First-principles data

| formula | functional | reacting Re-F bond length in reactant 1 [angstrom] | Mayer bond index for the Re-F bond that reacts in the first reactant | Hirshfeld charge of Re in the first reactant [e] | separation between the Si and H atoms of the second reactant's reacting bond [angstrom] | Mayer's bond order for the reacting silicon-hydrogen bond in the second-listed reactant | silicon partial charge in reactant 2 (Hirshfeld scheme) [e] |
|---|---|---|---|---|---|---|---|
| gas-phase ligand-exchange reaction ReF$_{6}$ + SiH(CH$_{3}$)$_{3}$ → ReHF$_{5}$ + SiF(CH$_{3}$)$_{3}$ | ωB97X-D3(BJ) | 1.82 | 1.07 | 0.92 | 1.49 | 0.94 | 0.36 |